{"formula": "Ti2FeIn", "sg": "P4/mmm", "xc": "DFT-r2SCAN", "cell parameter a [Å]": 2.906, "lattice parameter c [Å]": 7.553, "density ρ [g/cm3]": 6.934, "average nearest-neighbor distance [Å]": 2.635, "shortest interatomic distance [Å]": 2.545}
{"formula": "TlAu3O6", "sg": "C2/m", "case": "neutral point defect Tl_i, 30-atom host supercell, chemical potentials taken from the elemental phases", "xc": "MACE-MPA-0+D3(BJ) (machine-learned potential)", "defect formation enthalpy ΔH_f [eV]": 1.15}
{"formula": "Ca6Zn5Sn", "sg": "Immm", "xc": "HISS", "DOS within ~0.4 eV of E_F [states/eV per atom]": 0.445}
{"formula": "V5Co8", "sg": "R-3m", "xc": "DFT-r2SCAN", "remark": "doubtful", "theoretical VBM–CBM gap [eV]": 0.00}
{"formula": "InGaAl2B2Sb6", "sg": "C2", "xc": "DFT-r2SCAN", "incompressibility [GPa]": 62}
{"formula": "Cu6SeS3Cl4", "sg": "R3", "xc": "DFT-PBEsol", "excess enthalpy over a mechanical mixture of I213 Cu3Se2Cl2 and I213 Cu3S2Cl2 [meV/atom]": -0.500}
{"formula": "HfTi2ZrO", "sg": "P4/mmm", "xc": "PBEsol+DMFT", "maximum long-time d-shell magnetic moment in the paramagnetic phase [Bohr magnetons]": 0.153, "largest instantaneous d-shell magnetic moment [Bohr magnetons]": 1.607, "quasiparticle mass renormalization": 1.141}
{"formula": "14H-lead iodide", "sg": "P3m1", "case": "isolated sheet, layer count 2", "xc": "TASK", "ionization energy [eV]": 6.73}
{"formula": "RbLiBr2", "sg": "Immm", "case": "(100) surface, 4.3 Å film", "xc": "DFT-HSE06", "theoretical VBM–CBM gap [eV]": 5.49}
{"formula": "ScB4 (100) surface", "sg": "P4/mbm", "case": "3.5 Å thick film", "xc": "DFT-PBEsol", "work function Φ [eV]": 4.28}
{"formula": "NaAuC2 (110) surface", "sg": "P4/mmm", "case": "10.5 Å thick film", "xc": "DFT-HSE06", "theoretical E_g (direct) [eV]": 2.507}
{"formula": "SrGe2As2", "case": "neutral point defect V_Sr in a sheet, 35-atom host supercell, chemical potentials taken from the elemental phases", "xc": "DFT (LDA)", "remark": "doubtful: it includes the strain energy of another functional's geometry", "defect formation enthalpy ΔH_f [eV]": 3.15}